Task: estimate the RPBE result for a (1 1 0) slab of Th3Ni3Sn4 (I-43d, no. 220).
Answer: adsorption energy of H by RPBE -0.56 eV

Task: estimate the RPBE result for a (0 0 1) slab of Ta2Pd3 (I4/mmm, no. 139).
Answer: adsorption energy of H by RPBE 0.024 eV, adsorption energy of CO by RPBE -0.53 eV and adsorption energy of H less that of CO by RPBE 0.56 eV